Simulation summary

r²SCAN run on Cu₄Pt₅Co (P4/mmm, No. 123) finished: reflectance (450 nm) = 56 %, reflectance (550 nm) = 64 %, reflectance (633 nm) = 68 %, reflectance (650 nm) = 69 %